DFT results

Calculations on the (10-11) facet of CaBe2P2 (space group P-3m1) (film thickness 8.7 Å) with WC (remark: doubtful: it includes the strain energy of another functional's geometry) yield a surface energy per unit area of 0.67 J m⁻².
Calculations on a Ni(Al) center in MoRu3Al2 (space group P4/mmm) (1 of 8 replaced) with HSE (remark: doubtful) yield a substitution energy of 3.02 eV.